| compound | system | method | remark | result |
|---|---|---|---|---|
| clean Ir(111) single-crystal surface | ordered monolayer of the alkyne C8H6 (R-C≡CH → RCC* + ½ H2, R = phenyl), 5.24 × 10¹⁴ molecules/cm², 2 per cell | rev-vdW-DF2 | this kind of calculation missed its lab check; such tilts were far too large | tail tilt ⟨θ⟩ from the surface normal 15 deg |
| Mo-doped MgZnO₂ (Pmc2₁) with 3.12% of the Mg sites replaced by Mo (6.6×10²⁰ cm⁻³) | ordered alloy, periodic array of neutral dopants, at the undoped r2SCAN lattice, site symmetry 1, no spin-orbit coupling | LAK on r2SCAN geometries | the same calculation in HSE06 missed its lab check; another form is close in energy, and other methods may prefer it | EF − EV 3.564 eV; increase in the optical absorption threshold energy 0.713 eV; electron effective mass from the plasma frequency 0.459 m₀; unscreened plasma frequency 1.41 eV |
| 5-layer stack of H-MoTe2 in AbA CaC AbA BcB CaC stacking | stacking sequence read from the bottom up, capital letters denote anions | r2SCAN+rVV10 | not checked against measurements | mean on-site electrostatic potential of layer 5 with respect to that of layer 4 (layers labeled from the bottom) -57.9 mV; interlayer charge transfer (electrons moving from layer 4 up to layer 5) 1.64 ×10¹² cm⁻² |
| Cl diffusion along the Σ13 (320)[001] symmetric tilt grain boundary in fcc Cu | - | RPBE | the same calculation in r2SCAN missed its lab check | activation enthalpy of diffusion in the [001] direction, including any defect formation enthalpy 0.98 eV; activation enthalpy of diffusion in the [23̄0] direction, including any defect formation enthalpy 1.32 eV |